First-principles data

With PBEsol, we obtain for the (100) surface plane of Ag₈Sb in I4/mmm, No. 139 (thickness t = 17.4 Å) a work function of 4.16 eV.

Calculations on a neutral indium vacancy defect (Vac_In) (4-fold site) in a sheet of Zn₂In₂S₅ (36-atom supercell) with r2SCAN (remark: doubtful: the moment doesn't fit the electron count, so bands are partly filled on this k-mesh) yield a net spin moment of the cell of 2.558 μB and a largest spin moment on one atom of 0.197 μB.